Calculated properties

crystal, space group, system, functional, result
MoReS3Se, -, two-dimensional structure, GGA-PBE, length of lattice vector a 3.171 angstrom; cell parameter along the b axis 5.564 angstrom; mean distance to the closest neighbouring atom 2.418 angstrom; vertical distance between the top and bottom atoms 3.436 angstrom; shortest Re–neighbor distance in the first coordination shell 2.374 angstrom; distance from rhenium to the furthest atom in its first coordination sphere 2.519 angstrom
ZnAl2Se4 (zinc aluminum selenide), -, "two-dimensional structure, constrained to the ZnAl2S4 lattice", MACE-MPA-0 (machine-learned potential), lowest zone-center optical phonon frequency (negative if imaginary) 24.74 1/cm
Si2CGe, I-42d, "(001) biaxial strain, ε∥ = +2%, ε⊥ = 0", GFN1-xTB (tight binding), "strain energy Es 10.97 meV per atom; average in-plane normal stress (+ tensile, − compressive) 5.237 GPa"
GeBiSbTe4, -, sheet, GGA-PBEsol, length of lattice vector a 4.220 angstrom; mean distance to the closest neighbouring atom 2.966 angstrom; vertical distance between the top and bottom atoms 11.01 angstrom